{"compound": "Al3Hf", "space_group": "I4/mmm", "system": "stoichiometric crystal, D022 structure", "method": "PBEsol + transition-state theory with r2SCAN vibrations", "remark": "the same calculation in r2SCAN missed its lab check on diffusion in compounds; a lower path may exist", "Ea of Al net-transport diffusivity (not tracer) at 300 °C, ⊥ c [eV]": 2.19, "base-10 logarithm of the in-plane (basal) diffusion coefficient of Al for net transport rather than tracer motion, in cm²/s, at 100 °C": -31.6, "base-10 logarithm of the in-plane (basal) diffusion coefficient of Al for net transport rather than tracer motion, in cm²/s, at 300 °C": -21.3, "base-10 logarithm of the in-plane (basal) diffusion coefficient of Al for net transport rather than tracer motion, in cm²/s, at 400 °C": -18.4}